When an In atom (bonded to 4 O; 3.29 Å from the defect) at interstitial H (charge -1; as H on metal; nearest metals Zn at 1.6 Å, Zn at 2.6 Å, Ga at 2.7 Å, Zn at 3.1 Å and In at 3.1 Å) in a-InGaZnO4 at a low density of 5.24 g/cm³ is calculated with HSE06 on r2SCAN geometries (remark: such values missed their lab check, which had only other elements; a learned potential made the glass; usually not the lowest form at this charge), the ¹¹⁵In quadrupolar coupling constant C_Q is 364 MHz.